Calculated properties

Task: estimate the LDA result for the rutile polymorph of TiO₂ ((101) film at -2% biaxial strain, space group P21/c, the ideal rutile cell's axes, single domain at 0 K and fixed strain) (remark: the same calculation in r2SCAN+rVV10 missed its lab check; undoped rutile TiO2 comes out much too soft).
Answer: permittivity between fields of ±1 MV/cm (normal to the film) 212, polarization induced by 1 MV/cm (normal to the film) 18.70 μC/cm² and energy density stored at 1 MV/cm (normal to the film) 8.74 J/cm³

Q: What does LDA give for rutile TiO₂ codoped with 1 Y_Ti and 1 F_O per 8 f.u. (Cm symmetry, lowest in energy of the configurations tested, zero-stress cell, axes as in ideal rutile (a ≤ b), single domain at constant strain and 0 K) (remark: the same calculation in r2SCAN+rVV10 missed its lab check; undoped rutile TiO2 comes out much too soft)?
A: The permittivity between fields of ±1 MV/cm (along c) is 63.2, the polarization induced by 1 MV/cm (along c) is 5.51 μC/cm² and the energy density stored at 1 MV/cm (along c) is 2.74 J/cm³.

Task: estimate the r2SCAN+rVV10 with PBEsol's Born charges and ε∞ result for the 8-formula-unit anatase TiO₂ cell containing 1 Ta_Ti and 1 N_O (energetically preferred among the configurations studied, no residual stress, space group No. 8 (Cm), a ≤ b (ideal anatase host axes), monodomain at 0 K with strain held fixed) (remark: this method missed its lab check).
Answer: permittivity between fields of ±1 MV/cm (along b) 64.9, polarization induced by 1 MV/cm (along b, in the stiffer sense) 5.62 μC/cm², energy density stored at 1 MV/cm (along b, in the stiffer sense) 2.75 J/cm³, polarization induced by 1 MV/cm (along b, in the softer sense) 5.70 μC/cm² and energy density stored at 1 MV/cm (along b, in the softer sense) 2.82 J/cm³

Task: estimate the r2SCAN+rVV10 with PBEsol's Born charges and ε∞ result for perovskite SrTiO3 with 2 La for Sr and 2 Ga for Ti in 8 formula units (one quasi-random cell, stress-free, space group Amm2, pseudocubic axes a ≤ b ≤ c, single domain at 0 K and fixed strain) (remark: this method missed its lab check; functionals disagree on whether it's polar; the cell is polar, so this may be a frozen ferroelectric's response; its symmetry isn't settled; omits the quantum motion that keeps real SrTiO3 non-polar).
Answer: permittivity between fields of ±1 MV/cm (along a) 145, polarization induced by 1 MV/cm (along a) 12.71 μC/cm² and energy density stored at 1 MV/cm (along a) 4.30 J/cm³

Q: What does PBEsol give for TiO₂ (anatase, 8 f.u. cell, 4 Te in place of Ti) (one quasirandom arrangement, sp. gr. P1, ideal anatase axes labeled so that a ≤ b, monodomain at T = 0 K, cell parameters fixed at zero-stress values) (remark: the same calculation in r2SCAN+rVV10 missed its lab check; the anatase cell is partly reconstructed; functionals give different forms of the anatase cell; the cell is polar, so this may be a frozen ferroelectric's response)?
A: The permittivity between fields of ±1 MV/cm (along c) is 37.8, the polarization induced by 1 MV/cm (along c, in the stiffer sense) is 3.12 μC/cm², the energy density stored at 1 MV/cm (along c, in the stiffer sense) is 1.52 J/cm³, the polarization induced by 1 MV/cm (along c, in the softer sense) is 3.40 μC/cm² and the energy density stored at 1 MV/cm (along c, in the softer sense) is 1.74 J/cm³.

Q: What does LDA give for Ba-doped SrTiO₃ perovskite (4 Ba replacing Sr per 8 f.u.) (one quasi-random cell, (001) film at +3% biaxial strain, space group Ama2, pseudocubic axes a ≤ b, single domain at 0 K and fixed strain) (remark: the same calculation in r2SCAN+rVV10 missed its lab check; for one orientation of the dopants; the cell is polar, so this may be a frozen ferroelectric's response; omits the quantum motion that keeps real SrTiO3 non-polar)?
A: The permittivity between fields of ±1 MV/cm (normal to the film) is 61.6, the polarization induced by 1 MV/cm (normal to the film) is 5.36 μC/cm² and the energy density stored at 1 MV/cm (normal to the film) is 2.66 J/cm³.

Q: What does LDA give for an anatase cell of 8 TiO₂ units in which gallium replaces 4 of the titanium atoms and 2 oxygen atoms are missing (lowest-energy configuration found, relaxed to zero stress, space group P1, parent anatase axes with a ≤ b, single domain at 0 K and constant strain) (remark: the same calculation in r2SCAN+rVV10 missed its lab check; the anatase cell is probably only metastable; the anatase cell is partly reconstructed)?
A: The permittivity between fields of ±1 MV/cm (along b) is 21.8, the polarization induced by 1 MV/cm (along b, in the stiffer sense) is 1.84 μC/cm², the energy density stored at 1 MV/cm (along b, in the stiffer sense) is 0.92 J/cm³, the polarization induced by 1 MV/cm (along b, in the softer sense) is 1.85 μC/cm² and the energy density stored at 1 MV/cm (along b, in the softer sense) is 0.93 J/cm³.

Q: What does LDA give for a coherent, periodic (111) multilayer of perovskite-phase SrTiO₃ and BaTiO₃ (period of 1 + 3 cation planes, relaxed to zero stress, R3m, pseudocubic frame with a ≤ b ≤ c, mechanically clamped single-domain response at 0 K) (remark: the same calculation in r2SCAN+rVV10 missed its lab check; seems to include a switch that may be irreversible; the cell is polar, so this may be a frozen ferroelectric's response; omits the quantum motion that keeps real SrTiO3 non-polar)?
A: The permittivity between fields of ±1 MV/cm (normal to the layers) is 347, the polarization induced by 1 MV/cm (normal to the layers, in the stiffer sense) is 5.99 μC/cm², the energy density stored at 1 MV/cm (normal to the layers, in the stiffer sense) is 2.82 J/cm³, the polarization induced by 1 MV/cm (normal to the layers, in the softer sense) is 55.25 μC/cm² and the energy density stored at 1 MV/cm (normal to the layers, in the softer sense) is 2.88 J/cm³.

Q: What does LDA give for perovskite-type SrTiO₃ ((110) film at +0.5% biaxial strain, space group Cc, pseudocubic axes a ≤ b, single domain at 0 K and fixed strain) (remark: the same calculation in r2SCAN+rVV10 missed its lab check; functionals disagree on how polar it is; seems to include a switch that may be irreversible; the cell is polar, so this may be a frozen ferroelectric's response; its symmetry isn't settled; omits the quantum motion that keeps real SrTiO3 non-polar)?
A: The permittivity between fields of ±1 MV/cm (normal to the film) is 244, the polarization induced by 1 MV/cm (normal to the film, in the stiffer sense) is 19.14 μC/cm² and the energy density stored at 1 MV/cm (normal to the film, in the stiffer sense) is 5.74 J/cm³.

Task: estimate the r2SCAN+rVV10 with PBEsol's Born charges and ε∞ result for TiO₂ (anatase, 8 f.u. cell, 3 Ge in place of Ti) (one quasirandom arrangement, sp. gr. P2, ideal anatase axes labeled so that a ≤ b, monodomain at T = 0 K, cell parameters fixed at zero-stress values) (remark: this method missed its lab check).
Answer: permittivity between fields of ±1 MV/cm (along b) 26.6, polarization induced by 1 MV/cm (along b, in the stiffer sense) 2.26 μC/cm², energy density stored at 1 MV/cm (along b, in the stiffer sense) 1.13 J/cm³, polarization induced by 1 MV/cm (along b, in the softer sense) 2.27 μC/cm² and energy density stored at 1 MV/cm (along b, in the softer sense) 1.13 J/cm³

Q: What does r2SCAN+rVV10 with PBEsol's Born charges and ε∞ give for a (001) TiO₂/SiO₂ SL (anatase) (3 and 1 cation planes in turn, stress-free, space group C2, the ideal anatase cell's axes a ≤ b, single domain at 0 K and fixed strain) (remark: this method missed its lab check)?
A: The permittivity between fields of ±1 MV/cm (normal to the layers) is 14.5, the polarization induced by 1 MV/cm (normal to the layers) is 1.20 μC/cm² and the energy density stored at 1 MV/cm (normal to the layers) is 0.60 J/cm³.

Q: What does PBEsol give for perovskite KNbO3 (stress-free, space group R3m, pseudocubic axes a ≤ b ≤ c, single domain at 0 K and fixed strain) (remark: the same calculation in r2SCAN+rVV10 missed its lab check; the cell is polar, so this may be a frozen ferroelectric's response; one mode may be slightly unstable)?
A: The permittivity between fields of ±1 MV/cm (along c) is 49.9, the polarization induced by 1 MV/cm (along c, in the stiffer sense) is 3.45 μC/cm², the energy density stored at 1 MV/cm (along c, in the stiffer sense) is 1.65 J/cm³, the polarization induced by 1 MV/cm (along c, in the softer sense) is 5.21 μC/cm² and the energy density stored at 1 MV/cm (along c, in the softer sense) is 2.87 J/cm³.

Task: estimate the PBEsol result for perovskite-type SrHfO₃ (single-domain (001) film, +1% biaxial epitaxial strain, Pnma, apc ≤ bpc, at 0 K and constant strain) (remark: not checked against measurements).
Answer: permittivity between fields of ±1 MV/cm (normal to the film) 29.6, polarization induced by 1 MV/cm (normal to the film) 2.53 μC/cm² and energy density stored at 1 MV/cm (normal to the film) 1.27 J/cm³

Task: estimate the LDA result for Be-doped rock-salt MgO (4 Be replacing Mg in 16 formula units) (one quasi-random cell, (001) film at -2% biaxial strain, space group P1, pseudocubic axes a ≤ b, single domain at 0 K and fixed strain) (remark: not checked against measurements; r2SCAN+rVV10 misses the rise in permittivity seen in real (Be,Mg)O films).
Answer: permittivity between fields of ±1 MV/cm (normal to the film) 11.8, polarization induced by 1 MV/cm (normal to the film) 0.95 μC/cm² and energy density stored at 1 MV/cm (normal to the film) 0.48 J/cm³

Task: estimate the r2SCAN+rVV10 with PBEsol's Born charges and ε∞ result for Hf-doped rutile TiO₂ (1 Hf replacing Ti in 8 formula units) ((110) film clamped to the lattice of IrO2, space group Imm2, the ideal rutile cell's axes a ≤ b, single domain at 0 K and fixed strain) (remark: this method missed its lab check; functionals give different space groups; for one orientation of the dopants; the cell is polar, so this may be a frozen ferroelectric's response; undoped rutile TiO2 comes out much too soft).
Answer: permittivity between fields of ±1 MV/cm (normal to the film) 221, polarization induced by 1 MV/cm (normal to the film) 19.51 μC/cm² and energy density stored at 1 MV/cm (normal to the film) 9.12 J/cm³

Q: What does LDA give for Zr-doped CaTiO₃ perovskite (6 Zr replacing Ti per 8 f.u.) (single stress-free SQS, space group P21, pseudocubic axes a ≤ b ≤ c, single-domain response at 0 K and constant strain) (remark: not checked against measurements; the cell is polar, so this may be a frozen ferroelectric's response; r2SCAN+rVV10 overestimates undoped CaTiO3's permittivity)?
A: The permittivity between fields of ±1 MV/cm (along c) is 44.2, the polarization induced by 1 MV/cm (along c, in the stiffer sense) is 3.82 μC/cm², the energy density stored at 1 MV/cm (along c, in the stiffer sense) is 1.92 J/cm³, the polarization induced by 1 MV/cm (along c, in the softer sense) is 3.83 μC/cm² and the energy density stored at 1 MV/cm (along c, in the softer sense) is 1.91 J/cm³.